{"compound": "orthorhombic LaPdZn", "space_group": "No. 62", "method": "r2SCAN", "Debye temperature from elastic wave velocities [K]": 163.3}